Experimentally, Cr2Se3 (γ) has a formation enthalpy of -246.7 kJ/mol, or -0.5114 eV/atom (298.15 K, from Gibbs energy at 453 K and calorimetric entropies, electrochemical cell). According to MS1, trigonal chromium(III) selenide (Cr2Se3) (P-31c) (remark: doubtful: it includes the strain energy of another functional's geometry) has an E_f of -0.73 eV/atom.